{"formula": "SiCl₄* → SiCl₃* + Cl* on Si-terminated tetragonal WSi₂(112) with 14.5 preadsorbed Si atoms/nm²", "case": "slab area 1.24 × 10⁻¹⁴ cm² per cell", "xc": "r²SCAN+rVV10//rev-vdW-DF2", "remark": "the same calculation in rev-vdW-DF2 missed its lab check on clean surfaces' barriers; the search may have missed a lower arrangement of the layer; the saddle is mainly another motion than the bond's breaking", "energy of the transition state relative to the gas-phase reactant [eV]": 0.07}
{"formula": "the reaction HCOOH* → HCO* + OH* on Mo(321) precovered with 3.6 N(CH3)2 per nm²", "case": "1.11 nm² cell", "xc": "rev-vdW-DF2", "remark": "this method missed its lab check on clean surfaces' barriers; any barrier to entering the layer is left out; only an estimate, as no saddle converged", "energy of the transition state relative to the gas-phase reactant [eV]": -1.35}
{"formula": "surface reaction CH₃CH(CH₃)OH(ad) → CH₃C(CH₃)OH(ad) + H(ad) on ethylbenzene-modified Ru(0001) (1.3 molecules nm⁻²)", "case": "1.59 nm² cell, PhEt: ethylbenzene", "xc": "rev-vdW-DF2", "remark": "this method missed its lab check on clean surfaces' barriers; any barrier to entering the layer is left out", "energy of the transition state relative to the gas-phase reactant [eV]": -0.02}
{"formula": "reaction AlH3(N(CH3)3)* → AlH2(N(CH3)3)* + H* on Al-terminated Al3Ta(110) precovered with 5.7 I per nm²", "case": "slab area 1.4 × 10⁻¹⁴ cm² per cell", "xc": "RPBE//rev-vdW-DF2", "remark": "the layer rearranges into a higher form than its reference, and a lower one may exist; any barrier to entering the layer is left out", "energy of the transition state relative to the gas-phase reactant [eV]": 0.10}